Simulation summary

1. rhombohedral GaInZnO$_4$ (R3m), zinc-site aluminum, in the growth that favours it most, with chemical potentials relative to the elements of -3.89 eV for Al and -0.21 eV for Zn: r2SCAN with HSE06 band edges (remark: not checked against measurements) formation energy at the VBM for charge state +1 -2.74 eV, defect formation enthalpy with the Fermi energy at midgap -1.22 eV
2. α-quartz SiO2 (P3221), vanadium (V, which isn't a vacancy) on Si's site, charge 0, spin 1/2, about C2 symmetry, nucleus: O with 1 Si at 1.61 Å and 1 V at 1.77 Å, 1.77 Å from the atom with the most spin, mean of 2 alike: r2SCAN on HSE06 geometries ¹⁷O quadrupole coupling constant -3.34 MHz, integrated spin magnetization in the atom's Voronoi volume 0.021 electrons
3. ionizing electron–HfCl$_2$(NH$_3$) collision producing HfCl$_2$ + NH$_3$⁺ + 2e in the gas phase: PBE0-D3(BJ)//ωB97X-D3(BJ) (remark: not checked against measurements) E$_{th}$ (thermochemical, 0 K) 10.90 eV
4. Si(111), with one CH3 on each top Si atom, O atom (in CO2; bonded to C, and to Si of the surface) of reacted CO2 (turned into C2H3O2 (with CH3 from the slab, on Si)), coverage 0.87 per nm²: r2SCAN on r2SCAN+rVV10 geometries (remark: other products may be lower) initial-state Bader charge of O (no core hole) -1.41 e, atoms-in-molecules (AIM) charge on O with the core vacancy present and its charge counted -0.83 e, adsorbate's uptake of Bader electrons in response to core ionisation (overstates the charge transfer) 0.45